First-principles data

- cubic LiBaF₃ (lithium barium fluoride) in Pm3̄m: a learned potential, on a structure that the potential relaxed and DFT didn't volume by a learned potential, on a structure that it relaxed and DFT didn't 12.38 Å³ per atom, formation energy by a learned potential, on a structure that it relaxed and DFT didn't -3.821 eV per atom, energy above rivals by a learned potential, on a structure that it relaxed and DFT didn't -12 meV per atom
- triclinic Be₂Sb₂O₇ in P1̄: a learned potential, on a structure that the potential relaxed and DFT didn't volume by a learned potential, on a structure that it relaxed and DFT didn't 10.05 Å³ per atom, formation energy by a learned potential, on a structure that it relaxed and DFT didn't -2.131 eV per atom, energy above rivals by a learned potential, on a structure that it relaxed and DFT didn't -24 meV per atom
- orthorhombic RbNaZrF₆ (rubidium sodium zirconium fluoride) in Pnma: a learned potential, on a structure that the potential relaxed and DFT didn't volume by a learned potential, on a structure that it relaxed and DFT didn't 17.71 Å³ per atom, formation energy by a learned potential, on a structure that it relaxed and DFT didn't -3.617 eV per atom, energy above rivals by a learned potential, on a structure that it relaxed and DFT didn't 18 meV per atom
- monoclinic Cu₂CO₃Br₂ in C2: a learned potential, on a structure that the potential relaxed and DFT didn't volume by a learned potential, on a structure that it relaxed and DFT didn't 15.67 Å³ per atom, formation energy by a learned potential, on a structure that it relaxed and DFT didn't -0.847 eV per atom, energy above rivals by a learned potential, on a structure that it relaxed and DFT didn't 62 meV per atom